- Rb3PdH5 (space group P4/mbm), Cd on Rb's site, site 4h at 0.18 0.68 0.5: r2SCAN with HSE06 band edges emission linewidth at room temperature for hole capture by the -1 charge state 0.68 eV
- orthorhombic ZnGeN2, N_Zn defect: r2SCAN with HSE06 band edges emission linewidth at room temperature for hole capture by the 0 charge state 0.50 eV
- CaAl2Si2-type BaMg2As2, V_Mg defect: r2SCAN+rVV10 with HSE06 band edges emission linewidth at room temperature for electron capture by the -1 charge state 0.29 eV
- scheelite-type SrCrO4, F_O defect: r2SCAN with HSE06 band edges (remark: further charges may be stable) emission linewidth at room temperature for hole capture by the 0 charge state 0.67 eV
- TiAs2O7 (space group C2/c), Mo_As defect: r2SCAN with HSE06 band edges emission linewidth at room temperature for hole capture by the 0 charge state 0.73 eV
- Ca2ZrTiSi2O10 (space group P-1), F on O's site, site 2i at 0.39 0.24 0.57: r2SCAN with HSE06 band edges (remark: further charges may be stable) emission linewidth at room temperature for hole capture by the 0 charge state 0.74 eV
- Dy2OS2 (space group Pnma), N on S's site, site 4c at 0.4 0.25 0.01: r2SCAN with HSE06 band edges (remark: further charges may be stable) emission linewidth at room temperature for electron capture by the 0 charge state 0.49 eV
- HgCd2Te2Se (space group Cmc21), V_Hg defect: r2SCAN+rVV10 with HSE06 band edges emission linewidth at room temperature for hole capture by the -1 charge state 0.23 eV
- Al2SbAs (space group P-4m2), Sb vacancy: r2SCAN+rVV10 with HSE06 band edges (remark: further charges may be stable) emission linewidth at room temperature for electron capture by the +1 charge state 0.36 eV
- GaAl3O6 (space group P-1), Ga vacancy: r2SCAN with HSE06 band edges (remark: further charges may be stable) emission linewidth at room temperature for hole capture by the -3 charge state 0.57 eV
- ScGa7N8 (space group Cm), V on Sc's site: HSE06 (remark: further charges may be stable) emission linewidth at room temperature for hole capture by the 0 charge state 0.58 eV
- CaC2O4 (space group Pmna), H_i defect: r2SCAN with HSE06 band edges emission linewidth at room temperature for hole capture by the 0 charge state 1.00 eV
- marcasite-type OsTe2, As_Te defect: r2SCAN with HSE06 band edges emission linewidth at room temperature for electron capture by the 0 charge state 0.26 eV
- In3GaO6 (space group R-3), Mg_In defect: r2SCAN with HSE06 band edges (remark: further charges may be stable) emission linewidth at room temperature for electron capture by the 0 charge state 0.61 eV
- Ga2Te3 (space group Cc), Sn_Ga defect, Wyckoff position 4a (0.03, 0.25, 0.5): r2SCAN+rVV10 with HSE06 band edges emission linewidth at room temperature for hole capture by the 0 charge state 0.28 eV
- HgCdS2 (space group Pmn21), Fe_Cd defect: r2SCAN+rVV10 with HSE06 band edges emission linewidth at room temperature for hole capture by the 0 charge state 0.27 eV
- cubic pyrochlore Y2Ge2O7, V_Y defect: r2SCAN with HSE06 band edges emission linewidth at room temperature for electron capture by the -2 charge state 0.71 eV
- CuAl3As2Se2 (space group P-4m2), V_As defect: r2SCAN with HSE06 band edges (remark: further charges may be stable) emission linewidth at room temperature for hole capture by the 0 charge state 0.34 eV
- Sr2TbAlSe5 (space group Cmc21), Sr_Tb defect: r2SCAN+rVV10 with HSE06 band edges (remark: further charges may be stable) emission linewidth at room temperature for electron capture by the 0 charge state 0.35 eV
- La2Zr2O7 (space group C2/m), La_Zr defect: r2SCAN with HSE06 band edges emission linewidth at room temperature for electron capture by the 0 charge state 0.75 eV
- NdB3O6 (space group C2/c), Be_B defect, crystallographic site 4e, x/a = 0, y/b = 0.78, z/c = 0.25: r2SCAN with HSE06 band edges (remark: further charges may be stable) emission linewidth at room temperature for electron capture by the 0 charge state 0.84 eV
- double perovskite Ba2YSbO6 (space group Fm-3m), W_Sb defect: r2SCAN with HSE06 band edges (remark: further charges may be stable) emission linewidth at room temperature for hole capture by the 0 charge state 0.71 eV
- Pr4Ga2O9 (space group P21/c), N_O defect, crystallographic site 4e, x/a = 0.07, y/b = 0.75, z/c = 0.89: r2SCAN with HSE06 band edges emission linewidth at room temperature for electron capture by the 0 charge state 0.67 eV
- TlAlGeS3 (space group P21/m), Ge_Al defect: r2SCAN with HSE06 band edges (remark: further charges may be stable) emission linewidth at room temperature for electron capture by the +1 charge state 0.36 eV
- Ba2LaTaO6 (space group C2/m), V_Ba defect: r2SCAN with HSE06 band edges (remark: further charges may be stable) emission linewidth at room temperature for electron capture by the -1 charge state 0.74 eV
- Be5Te3Se2 (space group I-4m2), F_Te defect, Wyckoff position 4f (0, 0.5, 0.64): r2SCAN with HSE06 band edges emission linewidth at room temperature for hole capture by the 0 charge state 0.47 eV
- rhombohedral LiNbO3 (space group R3c), W_Nb defect: r2SCAN with HSE06 band edges emission linewidth at room temperature for hole capture by the 0 charge state 0.52 eV
- ZnAlSbTe (space group R3m), Si on Al's site: r2SCAN+rVV10 with HSE06 band edges emission linewidth at room temperature for hole capture by the 0 charge state 0.25 eV
- β-SrCN2 (space group R-3m), Sr vacancy: r2SCAN with HSE06 band edges (remark: further charges may be stable) emission linewidth at room temperature for electron capture by the -1 charge state 0.55 eV
- ZnO, Sb_Zn defect: r2SCAN with HSE06 band edges (remark: further charges may be stable) emission linewidth at room temperature for hole capture by the +1 charge state 0.49 eV
- SrY2O4 (space group Pnma), Mg on Y's site, site 4c at 0.08 0.25 0.39: r2SCAN with HSE06 band edges emission linewidth at room temperature for electron capture by the 0 charge state 0.65 eV
- As2SeS2 (space group P21/c), S_i defect: r2SCAN+rVV10 with HSE06 band edges emission linewidth at room temperature for electron capture by the +1 charge state 0.27 eV